First-principles data

Task: estimate the r2SCAN meta-GGA result for BaNb<sub>4</sub>O<sub>10</sub> (Pmm2).
Answer: calculated density 5.53 g/cc, cohesive energy 6.67 eV atom⁻¹ and density of states at the Fermi level 0.047 per eV per atom